Calculated properties

[HLE17] CsAlTe₂ [C2, No. 5], substitutional iodine impurity at the tellurium site (4-fold site), on 1 of 16 sublattice sites: calculated energy of the lowest unoccupied state relative to the highest occupied state = 1.623 eV
[vdW-DF-cx] CsHf₂Br₉ [P2/c, No. 13], substitutional tellurium impurity at the bromine site (site 2 of 5), on 1 of 36 sublattice sites: calculated energy of the lowest unoccupied state relative to the highest occupied state = 0.325 eV
[HSE06] Th3P4-type trizirconium tetranitride, substitutional rhodium impurity at the zirconium site, 16.7% Rh substitution: calculated energy of the lowest unoccupied state relative to the highest occupied state = 0.678 eV, net magnetic moment of the simulation cell (spin only) = 1 Bohr magnetons, maximum local spin moment = 0.516 Bohr magnetons
[HSE06+D3(BJ)] ordered In₀.₅Ga₀.₅S₀.₅Te₀.₅ [P6̄m2, No. 187]: calculated energy of the lowest unoccupied state relative to the highest occupied state = 0.073 eV
[PBEsol+U] delafossite copper(I) gallium oxide, substitutional vanadium impurity at the gallium site, 25% V substitution: calculated energy of the lowest unoccupied state relative to the highest occupied state = 0.000 eV
[r²SCAN+rVV10] Sn₂Sb₂STe₄ [P3̄m1, No. 164], substitutional lead impurity at the antimony site, on 1 of 8 sublattice sites: calculated energy of the lowest unoccupied state relative to the highest occupied state = 0.000 eV
[LDA] CuAu-ordered GaAs₀.₅Sb₀.₅: calculated energy of the lowest unoccupied state relative to the highest occupied state = 0.000 eV
[rev-vdW-DF2] stannite copper cadmium tin sulphide [I4̄2m, No. 121], substitutional palladium impurity at the tin site, on 1 of 4 sublattice sites: calculated energy of the lowest unoccupied state relative to the highest occupied state = 0.000 eV
[HSE06] CeIrSb [Pnma, No. 62]: calculated energy of the lowest unoccupied state relative to the highest occupied state = 0.000 eV
[HSE06] Mo₃GaSe₃ [P6₃/m, No. 176]: calculated energy of the lowest unoccupied state relative to the highest occupied state = 0.000 eV
[r2SCAN] CsGeBrI₂ [P1, No. 1], neutral iodine-on-germanium antisite, calculated in a cell of 30 atoms: calculated energy of the lowest unoccupied state relative to the highest occupied state = 0.000 eV
[GW (G0W0@r²SCAN)] potassium hexafluoroiridate(IV) [P3̄m1, No. 164], neutral fluorine self-interstitial, calculated in a cell of 27 atoms: calculated energy of the lowest unoccupied state relative to the highest occupied state = 3.659 eV
[r²SCAN+rVV10] tetragonal perovskite strontium hafnium oxide, substitutional ruthenium impurity at the hafnium site, on 1 of 6 sublattice sites: calculated energy of the lowest unoccupied state relative to the highest occupied state = 0.000 eV
[rVV10] ordered In₀.₈₇₅Ga₀.₁₂₅Se₀.₇₅S₀.₂₅ [Pm, No. 6], substitutional phosphorus impurity at the sulfur site (site 2 of 2), on 1 of 4 sublattice sites: calculated energy of the lowest unoccupied state relative to the highest occupied state = 0.000 eV
[r2SCAN] ScCr₂AlS₆ [R3, No. 146], substitutional cadmium impurity at the aluminum site, on 1 of 4 sublattice sites: calculated energy of the lowest unoccupied state relative to the highest occupied state = 0.000 eV
[r²SCAN+rVV10] As₂SSe₂ [C2/m, No. 12], substitutional iodine impurity at the selenium site (3-fold site), on 1 of 12 sublattice sites: calculated energy of the lowest unoccupied state relative to the highest occupied state = 0.054 eV
[HSE06] Ru₃Sn₇ [Im3̄m, No. 229], substitutional indium impurity at the tin site (4-fold site), 7.14% In substitution: calculated energy of the lowest unoccupied state relative to the highest occupied state = 0.000 eV
[GW (G0W0@r²SCAN)] InGa4N5 [Imm2], neutral Ga vacancy (site 2 of 2), 30-atom cell: calculated energy of the lowest unoccupied state relative to the highest occupied state = 0.747 eV
[revM11] ferroelectric lithium metatantalate, substitutional silver impurity at the tantalum site, on 1 of 14 sublattice sites: calculated energy of the lowest unoccupied state relative to the highest occupied state = 8.003 eV
[HSE06] B₄PAs₂Sb [R3m, No. 160], substitutional carbon impurity at the boron site (next to 4 As), on 1 of 16 sublattice sites: calculated energy of the lowest unoccupied state relative to the highest occupied state = 0.000 eV
[rVV10] ε-indium(II) selenide, substitutional rhodium impurity at the indium site (site 2 of 2), on 1 of 16 sublattice sites: calculated energy of the lowest unoccupied state relative to the highest occupied state = 0.000 eV
[WC] TiIrP [P31m, No. 157], substitutional tellurium impurity at the phosphorus site (9-fold site), on 1 of 9 sublattice sites: calculated energy of the lowest unoccupied state relative to the highest occupied state = 0.000 eV
[PBEsol] 8H-ZnS [P63mc], Ir substituting for Zn (site 4 of 4), 1 in 24 (remark: doubtful: the moment doesn't fit the electron count, so bands are partly filled on this k-mesh): calculated energy of the lowest unoccupied state relative to the highest occupied state = 0.000 eV
[r2SCAN] wurtzite indium monoantimonide, substitutional iridium impurity at the indium site, 25% Ir substitution: calculated energy of the lowest unoccupied state relative to the highest occupied state = 0.000 eV